According to B2GP-PLYP-D3(BJ)//ωB97X-D3(BJ), the gas-phase dissociative ionization e⁻ + Ni(CO)3(PMe3) → Ni(CO)2(PMe3) + CO⁺ + 2 e⁻ (remark: not checked against measurements) has a thermodynamic threshold (T = 0 K) of 15.85 eV. At the scalar-relativistic ωB97M-V level, an isolated neutral K–Br atom pair (lowest state identified, atoms colliding head-on, vs. initial relative kinetic energy) (remark: not checked against measurements) shows a classical turning point at 1000 eV of 0.537 angstrom and a classical turning point at 3000 eV of 0.3647 angstrom. At the r²SCAN level, RuAl (CsCl structure) Σ3 (112)[1-10] STGB containing S substituted for Ru (with 2.29 solute atoms per square nanometre) shows a smallest distance between an sulfur atom and any ruthenium atom of 2.33 angstrom, a smallest distance between an sulfur atom and any aluminum atom of 2.43 angstrom, a Bader charge on the sulfur solute of -1.16 e and an extra boundary-normal displacement of the grains compared with the clean boundary (positive = expansion) of 0.03 angstrom. At the r2SCAN ΔSCF on HSE06 geometries level, the mean line of the regular Hf atoms inside the amorphous Hf0.5Zr0.5O2 in a stack of Hf0.5Zr0.5O2 on SiO2 (both amorphous) (remark: one small model of the interface) shows a Hf 4f core-electron binding energy shift (ΔCEBE) from gas-phase HfF4 (vacuum-level reference) to the solid (amorphous Hf0.5Zr0.5O2 VBM reference) of -10.70 eV. According to r²SCAN, a Hf self-interstitial (Hf_i) in hafnium disilicide in Cmcm (most stable open-site configuration found, dumbbells excluded) has a relaxation volume in a 108-site supercell of 34.3 Å3 and a Bader net charge of the hafnium interstitial of 0.65 e. At the r2SCAN+rVV10 level, the reaction Si-O + HCl → Si-Cl + H-O of one molecule with one Si-O bond in non-crystalline SiO2 with 1 mol of OH per 6 mol of Si (simulation cell Si36O75H6) (on average for 3 bonds taken as representative) (remark: barely checked against measurements; the glass is a bond-switching model; probably about 0.2 eV too low, to judge by coupled cluster on molecules; at some sites the attacked bond doesn't fully break) shows an ETS − E(lowest state of the molecule beside the bond) of 1.80 eV. According to r²SCAN, the Cl-C pair (Cl_O–C_Al) in corundum (aluminium oxide) (charge +2, C1 symmetry, local vibrational mode: the 3rd highest of 3, mostly of atoms other than the defect's C) has a highest single-atom kinetic energy fraction of the mode among 3 O neighbors at 1.29 Å from the defect C atom of 0.33, a fraction of the mode's kinetic energy on an O atom 1.29 Å from the defect's C (2nd largest fraction among 3 such atoms) of 0.33 and a proportion of the vibrational mode's kinetic energy carried by an O neighbour 1.29 Å away from the C of the defect (3rd greatest share of 3 such neighbours) of 0.33. According to TASK on r2SCAN geometries, Ge (Fd-3m) doped with 0.781 at.% substitutional P (3.4×10²⁰ cm⁻³) (periodic neutral impurities, r2SCAN lattice of the undoped host, spin-orbit coupling neglected, conduction band minimum taken at the L point) (remark: not checked against measurements) has a shift of the valence band maximum on doping, referenced to the host atomic cores of -0.035 eV, a Bloch spectral weight of the VB edge of 99 %, a P share of the VB edge of 0.5 %, a doping-induced conduction band edge shift (aligned at the host cores) of -0.066 eV, a retained spectral weight at the conduction band minimum (CBM) of 95 % and a P contribution to the conduction band minimum of 1.6 %. At the rev-vdW-DF2//r2SCAN+rVV10 level, the reaction Si* + F* + H2(g) → SiH* + HF(g) at a top Si atom (originally bonded to 3 O and 1 F) on alpha-cristobalite SiO2 (101) surface bearing 4.9 F per square nanometre (surface area of 1.63 nm² per cell) (remark: not checked against measurements) shows a reaction energy of the ligand uptake step of 1.31 eV. According to HSE06 on r2SCAN geometries, a Ga atom (neighbours O at 1.88, 1.94, 1.94, 1.97 and 1.98 Å; nearest metal In at 3.01 Å; 3.2 Å from the defect) at interstitial H (charge +1; as a hydroxyl; nearest metals Ga at 2.3 Å, In at 2.5 Å, Ga at 2.7 Å, Ga at 2.8 Å and In at 3.1 Å) in amorphous In-Ga oxide (In:Ga = 1:2) (remark: such values missed their lab check; a learned potential made the glass) has a C_Q(⁷¹Ga) of 22.9 MHz and a η (EFG) of 0.72. At the r²SCAN level, an O atom (bonded to 2 Ga and 2 Zn; 2.86 Å from the defect) at an O vacancy (charge 0; the missing O was bonded to 2 Ga and 1 Zn; nearest metals Zn at 1.4 Å, Ga at 1.6 Å, Ga at 2.6 Å, Ga at 3.2 Å and Zn at 3.5 Å) in a-InGaZnO4 (cooling rate 3 K/ps) (remark: such values missed their lab check; a learned potential made the glass) shows a ¹⁷O quadrupolar coupling constant C_Q of 3.87 MHz and a η (EFG) of 0.56. At the ωB97X-D3(BJ) level, gaseous NbFCl4 (name: tetrachlorofluoroniobium) shows a d(Nb–F) of 1.865 angstrom, a shortest Nb–Cl bond length (central atom to ligand) of 2.254 angstrom, a longest Nb(center)–Cl(ligand) distance of 2.304 angstrom, a narrowest Cl–Nb–Cl angle of 91 degrees, a maximum Cl-Nb-Cl angle of 120 degrees and a smallest angle between Nb–Cl and Nb–F bonds at the same Nb atom of 89 degrees. At the PBEsol + dilute-defect thermodynamics level, Cu3Al in Pmmn (0.2 at.% off stoichiometry on the Cu-rich side, lattice constants a < b) (remark: the same calculation in r2SCAN missed its lab check on diffusion in compounds; a lower path may exist) shows an apparent c-axis diffusion activation energy at 300 °C, Al antisite–vacancy complex mechanism, formation plus migration of 2.79 eV, an apparent c-axis diffusion activation energy at 300 °C, Cu antisite–vacancy complex mechanism, formation plus migration of 2.15 eV and a Q_eff for c-axis diffusion via divacancies at 300 °C, E_f + Em of 3.35 eV. According to ωB97M(2)//PBE0-D3(BJ), the gas-phase reaction BH2(tBu) → BH2 + tBu (remark: not checked against measurements) has a DH_298 (bond dissociation enthalpy) of 406.8 kJ mol⁻¹. According to r²SCAN, an O atom (bonded to 1 In and 3 Zn; 2.70 Å from the defect) at an O vacancy holding one H (charge +1; as H on metal; the missing O was bonded to 3 In and 1 Zn; nearest metals Zn at 2.0 Å, In at 2.1 Å, In at 2.2 Å, In at 2.7 Å and Zn at 2.8 Å) in a-InZnO (In:Zn = 1:3) (remark: not checked against measurements; a learned potential made the glass; without the cell's charged background, about 0.2 eV higher per unit of positive charge; with the core hole its sign may differ) has an initial-state chemical shift of the O 1s binding energy from its mean in the defect-free film of 0.01 eV and an initial-state O 1s core-level shift (CLS) from the same atom's binding energy in the pristine structure of -0.01 eV. According to r²SCAN, the antiphase boundary on (110) in AlAs in F-43m (after sliding sideways from the ideal structure, under 3% tensile strain along the plane's normal, counting the work against that constant stress) (remark: not checked against measurements) has a planar fault energy of 935 mJ/m². According to r²SCAN, tetragonal (P42/nmc) HfO2 with Mg on 3.12% of the cation sites and compensating vacancies on 1.56% of the O sites (clamped to the polar phase's (001) plane at -3% biaxial strain, in its own lowest orientation, one quasi-random Hf31MgO63 cell) (remark: not checked against measurements; the tetragonal cell is distorted, and is tetragonal only on average) has an average high-frequency dielectric constant ε∞ of 4.65. At the r2SCAN-D4//PBE0-D3(BJ) level, the gas-phase reaction RuF6 + H2 → RuHF5 + HF (remark: not checked against measurements; a species has a lower, rearranged form) shows an enthalpy of reaction at 298 K of 11.3 kJ mol⁻¹. According to r²SCAN, monoclinic P21/c ZrO2 co-doped with Y (3.12%) and Nb (3.12%) on the cation sublattice (relaxed lattice parameters and positions (zero stress), one Zr30YNbO64 SQS, no configurational averaging) (remark: not checked against measurements) has a shortest cell edge in the pseudocubic setting of 5.156 angstrom, an intermediate edge length of the pseudocubic cell of 5.228 angstrom and a longest pseudocubic lattice constant of 5.333 angstrom. At the r²SCAN level, tetragonal (P42/nmc) Hf0.5Zr0.5O2 with Si on 18.8% of the cation sites (stress-free, one quasi-random Hf13Zr13Si6O64 cell) (remark: the same calculation in r2SCAN+rVV10 missed its lab check; the monoclinic phase is strongly distorted; the tetragonal cell is distorted, and is tetragonal only on average) shows an E − E_mono of -32.0 meV per formula unit. According to LAK on r2SCAN geometries, a Ga atom (bonded to 5 O; 3.01 Å from the defect) at interstitial H (charge +1; as a hydroxyl; nearest metals In at 2.5 Å, Ga at 2.5 Å, In at 2.6 Å, Ga at 3.0 Å and Ga at 3.0 Å) in amorphous mixed oxide of indium, gallium and zinc in the atomic proportions 1:2:1 (remark: such values missed their lab check; a learned potential made the glass; includes a lasting rearrangement of the glass) has a C_Q(⁷¹Ga) of 9.4 MHz. At the rev-vdW-DF2 level, AlH2(Me-amd) adsorbed on Al/Rh-terminated RhAl(110) (Me-amd: N,N'-dimethylacetamidinate) (remark: this method missed its lab check) shows a ΔE_ads (negative for stable adsorption) of -3.40 eV and a formation energy ΔEf with respect to solid aluminum and gaseous CH4, NH3 and H2 of 0.70 eV. According to optB88-vdW//r2SCAN+rVV10, HfCl4 adsorbed on a full inhibitor layer of diethyl sulfide (bound by Et2S → C4H9S* + ½ H2; 2.7 per nm²) on bare Cu(111) (1.48 nm² cell) (remark: not checked against measurements; the inhibitors move aside, over an unknown barrier) has an E_ads of the molecule (negative = bound) of -0.84 eV. According to r2SCAN-D4//ωB97X-D3(BJ), the electron-induced dipolar dissociation of gaseous GaH(OH)2 into GaH(OH)⁺ and OH⁻ (remark: not checked against measurements) has a thermodynamic threshold (T = 0 K) of 10.11 eV. According to r2SCAN+rVV10//rev-vdW-DF2, SiH2Cl adsorbed on Rh(111) (remark: the same calculation in rev-vdW-DF2 missed its lab check; some starts fell apart, so it may be short-lived; the slab's lower magnetic state isn't used) has a ΔEf (vs. SiH4(g), HCl(g), H2(g)) of -2.53 eV. According to DD-PBE0, F on O's site in amorphous In-Ga-Zn oxide (In:Ga:Zn = 1:1:2) (at an O site originally bonded to Ga at 1.82 Å, Zn at 1.96 Å, Zn at 1.97 Å) (remark: a learned potential made the glass; not checked against measurements; one site in one model) has an E_CBM - E(+1/−1) of -0.59 eV. At the r2SCAN on r2SCAN+rVV10 geometries level, an N atom (in C6H18N3Sn; bonded to 2 C and Sn, and to Ti of the surface; one of 2 alike) of reacted Sn(NMe2)4 (split into C6H18N3Sn (on Ti) and C2H6N (on Ti)) on pristine TiN (100) facet (surface coverage 0.86 nm⁻²) (remark: other products may be lower; the hole is probably overscreened in this small cell) shows a Bader charge of N with the core hole (hole charge included) of -1.19 e and a screening electrons gained by the adsorbate with the core hole (Bader count, which overstates charge transfer) of 0.50. At the RPBE level, Co at the Cu(111)/bcc Ta(110) coincidence interface (one impurity atom per 0.78 nm², near-coincidence match of 14:10 surface cells, in-plane rotation 10.2°, misfit accommodated by straining the tantalum 3.1% and -2.7%) (remark: not checked against measurements; an idealized interface, with no sites tried inside the Ta) shows an impurity segregation energy from substitutional solution in bulk copper, energetically most favourable site (negative if bound) of -0.45 eV. At the HSE06 (relaxed in HSE06) level, an O vacancy in amorphous In-Ga-Zn oxide (In:Ga:Zn = 2:3:1) (remark: a learned potential made the glass; not checked against measurements) shows a std. dev. over sites of the lowest single-hop barrier for the vacancy to move, charge +2 of 0.48 eV. At the ωB97M(2)//ωB97M-V level, the gas-phase reaction SiH3(SiMe3) → SiH2 + SiHMe3 (remark: the same calculation in ωB97M-V missed its lab check; the saddle lies below the separated products) shows an enthalpy of activation, ΔH‡, at T = 298 K for one step of 161.2 kJ mol⁻¹. According to r2SCAN+rVV10//rev-vdW-DF2, the reaction SiHI* → SiH* + I* on Ni/Si-terminated NiSi(010) (axes b < a < c) (remark: not checked against measurements) has a ΔE_rxn (species adsorbed separately) of -0.33 eV. At the transition-state theory on r2SCAN+rVV10 level, the reaction N-H* + N-HfCl3* → (N)2HfCl2* + HCl (later ligand exchange; following N-H* + HfCl4 → N-HfCl3* + HCl; the grafted Hf is bonded to one N and three NH2 of the surface) on (0001) surface of β-Si3N4 covered by 6.0 NH2 and 6.0 NH per nm² (A = 1.50 nm² per surface cell) (remark: this method missed its lab check on barriers; the products lie above the transition state) shows a log10 of the rate constant in s⁻¹ at 100 °C of -0.9, a log10 of the rate constant in s⁻¹ at 200 °C of 2.3, a log10 of the rate constant in s⁻¹ at 300 °C of 4.4 and a log10 of the rate constant in s⁻¹ at 400 °C of 5.9.